DFT results

When gaseous MnCp(C2H4)(CO)2⁻ (doublet, in loosely held pieces, anion of: dicarbonyl(cyclopentadienyl)(ethylene)manganese) is calculated with ωB97M-V//ωB97X-D3(BJ), the electronic energy of the quartet relative to the doublet is 0.31 eV.
We ran r2SCAN-D4//ωB97X-D3(BJ) on gaseous PdF(acac)⁺ (doublet, cation of: (acetylacetonato)fluoropalladium) and found that its electronic energy of the quartet relative to the doublet is 0.57 eV.
When gaseous NiH(dmamp)⁺ (doublet, cation of: (1-dimethylamino-2-methyl-2-propoxo)hydridonickel) is calculated with ωB97M-V//ωB97X-D3(BJ), the electronic energy of the quartet relative to the doublet is 0.35 eV.